DFT results

According to r2SCAN, silver indium disulfide (#160) has a bulk modulus B of 70 GPa. Experimentally, AgInS2 (chalcopyrite, I-42d) has a bulk modulus of 54.1 GPa. According to r2SCAN, WMoNiB2 (Imm2) has a bulk modulus B of 332 GPa. At the r2SCAN level, ordered W1.5Mo1.5B2 (#38) shows a bulk modulus B of 332 GPa. According to r2SCAN, titanium (#69) has a bulk modulus B of 95 GPa. As measured, Ti (P63/mmc) has a bulk modulus of 105 GPa (polycrystal, 298 K). At the r2SCAN level, ZrNbCr4 (#216) shows a bulk modulus B of 216 GPa. According to r2SCAN, Ni3Cu2Ga (#65) has a bulk modulus B of 191 GPa. According to r2SCAN, Cu7P12S9Br7 (#186) has a bulk modulus B of 25 GPa. According to r2SCAN+rVV10, Tm(OH)2Cl (#11) has a bulk modulus B of 65 GPa. At the r2SCAN level, CaLaIr4Si4 (#123) shows a bulk modulus B of 153 GPa. According to r2SCAN, Pd2AuF8 (C2/m) has a bulk modulus B of 42 GPa. According to r2SCAN, DyAgPb (#186) has a bulk modulus B of 72 GPa. At the r2SCAN+rVV10 level, Eu4OBr6 (P63mc) shows a bulk modulus B of 38 GPa. At the r2SCAN level, Y5Pd4Al (#123) shows a bulk modulus B of 88 GPa. According to r2SCAN, Hf2IrAl3 (#166) has a bulk modulus B of 164 GPa. According to r2SCAN, GdPdIn (#189) has a bulk modulus B of 92 GPa. At the r2SCAN level, V5MoAl2 (#139) shows a bulk modulus B of 154 GPa.